Simulation summary

a-SiOC with 9% C and no H, with a single Sn interstitial (charge state 0, averaged over the lowest-energy site in each cell) was studied in DFT (r2SCAN) (remark: this method missed its lab check; the glass is a bond-switching model), where its separation of the tin atom from its closest neighbor equals 2.01 angstrom.